HSE06 gives AgCuIn2Te3S [Cm] (remark: doubtful: it includes the strain energy of another functional's geometry) an alloy formation enthalpy from the I-42m parent compounds AgCuIn2S4 and AgCuIn2Te4 of 19.43 meV atom⁻¹. r2SCAN predicts that AgCuIn2Te2S2 [Fmm2] has an alloy formation enthalpy from the I-42m parent compounds AgCuIn2S4 and AgCuIn2Te4 of 41.84 meV atom⁻¹.